Calculated properties

Compound  System  Method  Remark  Result
Ru at the coincidence interface of Cu(111) with two sheets of graphene  one solute atom per 0.66 nm², matched at 12:13 surface cells, rotated by 16.1°, graphene strained by -1.5% and -1.5%  rev-vdW-DF2  the same calculation in r2SCAN missed its lab check; an idealized interface, with no sites tried inside the graphene  Rice-Wang strengthening potency per solute atom for solute remaining on graphene after fracture (negative for an embrittler) 4.29 eV
Pd segregant at the Σ11 (113)[1$\bar{1}$0] STGB in fcc Cu  one impurity atom per 0.85 nm²  PBEsol  only its sign in r2SCAN was checked against measurements  Rice-Wang ΔW$_{sep}$ per solute, most favorable free-surface site on either side of the fracture (< 0 embrittling) 0.04 eV
Ag segregated to the coincidence interface between Cu(111) and Al-terminated wurtzite AlN(0001)  0.72 nm² of interface per solute atom, surface cell ratio 13:9, relative rotation 13.9°, residual AlN strain -2.2% / -2.2%  r2SCAN  this method missed its lab check; an idealized interface, with no sites tried inside the AlN; the conductor would break within itself first  Rice-Wang strengthening energy per solute atom (positive = strengthening, negative = embrittling), solute remaining on the Cu surface -0.31 eV; work of separation with solute minus that without, per area (solute on the Cu side of the fracture) -0.07 J m-2
interstitial C at the coincidence interface of NiAl(110) with O-terminated α-quartz SiO2(0001)  one solute atom per 1.74 nm², matched at 15:8 surface cells, rotated by 30°, SiO2 strained by 2.9% and 0.8%  PBEsol  the same calculation in r2SCAN missed its lab check; an idealized interface, with no sites tried inside the SiO2; the partner has distorted; the conductor would break within itself first; the fracture surfaces are metastable; the bare oxygen-rich face may have a lower form  free-surface minus interface segregation energy per solute atom (Rice-Wang, negative = embrittling), with the solute on the NiAl fracture surface -0.28 eV